Computed values

Compound & Symmetry & Method & Result \\
\hline
Er2Os3Ga10 & P4/mbm & r2SCAN & nearest neighbours (Os–Ga) 2.61 Å; nearest neighbours (Ga–Ga) 2.62 Å; nearest neighbours (Er–Ga) 2.91 Å \\
Au3Zn13 & Amm2, no. 38 & r2SCAN & unscreened plasma energy of free electrons 7.21 eV; least unscreened plasma energy over polarisations 7.05 eV; lowest plasmon 11.34 eV; plasmonic quality −ε1/ε2 at 633 nm 2.2; sunlight absorbed by an opaque piece 14 %; daylight through a 10 nm film 19 % \\
Mn(OH)Cl & Pnma, no. 62 & r2SCAN+U+rVV10 & electrons per atom (filled shells, Mn 3d) 5.2; band centre from the valence band top (filled shells, Mn 3d) -2.43 eV; electrons per atom (filled shells, O 2p) 5.2; band centre from the valence band top (filled shells, O 2p) -4.12 eV; electrons per atom (filled shells, H 1s) 0.3; band centre from the valence band top (filled shells, H 1s) -6.74 eV \\
Cs2Cd2Te2Se & C2/m, no. 12 & r2SCAN+rVV10 & energy above hull 25 meV/atom; cohesive energy 2.69 eV/atom; density 5.12 g/cm³; formation energy with spin-orbit coupling -0.980 eV/atom \\